r²SCAN+rVV10//rev-vdW-DF2 run on loss of one N atom from adsorbed CCN to the Al/Rh-terminated RhAl(110) surface, leaving C2* and N* (remark: not checked against measurements) finished: energy of reaction with all species adsorbed separately = -0.36 eV